Simulation summary

[DFT (LDA)] RaCaScSbO6 [F-43m] (remark: doubtful: it includes the strain energy of another functional's geometry): energy of mixing from Ra2ScSbO6 and Ca2ScSbO6 in the Fm-3m structure = 22.70 meV/atom